Calculated properties

Formula	Space group	Functional	Result
UPuFeRu	F-43m	r2SCAN meta-GGA	saturation magnetic polarisation J_s 0.46 T; spin polarisation P(E_F) 36 %
Fr2Na2IrO4	C2/m	r2SCAN meta-GGA	volume per atom 19.0 Å3/atom
Hf4CoP	P4/mcc	r2SCAN meta-GGA	CIELAB lightness L* 75; CIELAB a* 2; CIELAB b* 1; C* value in CIELAB color space 2
AgZn2Al3	Cmc21	r2SCAN meta-GGA	average Bader volume per Ag atom 21.2 Å³; average Bader volume per Zn atom 20.8 Å³; average Bader volume per Al atom 12.9 Å³
Pu3As2O2	C2/m	r2SCAN meta-GGA	saturation magnetic polarisation J_s 1.15 T; spin polarisation P(E_F) 100 %
Tl2CrSnF6	Pmmn	r²SCAN+U	nearest-neighbour Cr–F distance 1.95 Å; nearest-neighbour Sn–F distance 2.12 Å; nearest-neighbour Tl–F distance 2.66 Å
SrAu10Bi	Pmmm	r2SCAN meta-GGA	imaginary part of the interband dielectric function at 3 eV 10; imaginary part of the interband dielectric function at 5 eV 5.3
Tl3LaNp2Se6	C2/m	r²SCAN+rVV10	N_V (300 K) 4.5e+19 cm⁻³; ΔE to next VB (same spin) 0.01 eV; E_VBM − E_VBM(opposite spin) 0.71 eV
Mg4In2Ga3	C2/m	r2SCAN meta-GGA	modulus of rigidity (G) 12.5 GPa; tensile modulus 34.7 GPa; transverse contraction ratio 0.39; mass density 4.83 g/cc; bulk modulus of elasticity 50.1 GPa; elastic anisotropy index Aᵁ 1.1
LuRu4B4	I41/acd	r2SCAN meta-GGA	N(E_F) 0.78 per eV per atom
LaMg2Pd4Al	R-3m	r2SCAN meta-GGA	plasma frequency 4.53 eV; Fermi velocity v_F (rms) 5.50 ×10⁵ m/s; ρ_0λ product 14.3 ×10⁻¹⁶ Ω m²; ħω_p,min 3.99 eV; ω_p,max 4.78 eV; product of resistivity and electron mean free path along the most favourable axis 13.0 ×10⁻¹⁶ Ω m²
AgNi2F6	P42/mnm	r²SCAN+U	E_hull 43 meV atom⁻¹; mass density 5.14 g/cc